{"compound": "bare Re(0001) surface", "system": "recoil ejection of Re from the surface, Re PKA (outermost, 9 Re–Re bonds to the surface), E_PKA = 11.34 eV at 0° to the outward normal, 0.79 nm² cell, 0 K, 1 trajectory", "method": "r²SCAN molecular dynamics", "elevation of Re relative to its starting height at an elapsed time of 15.95 fs [Å]": 0.54, "elevation of Re relative to its starting height at an elapsed time of 33.37 fs [Å]": 1.07, "elevation of Re relative to its starting height at an elapsed time of 49.44 fs [Å]": 1.52, "elevation of Re relative to its starting height at an elapsed time of 71.63 fs [Å]": 2.05, "elevation of Re relative to its starting height at an elapsed time of 98.39 fs [Å]": 2.58, "elevation of Re relative to its starting height at an elapsed time of 125.72 fs [Å]": 3.02}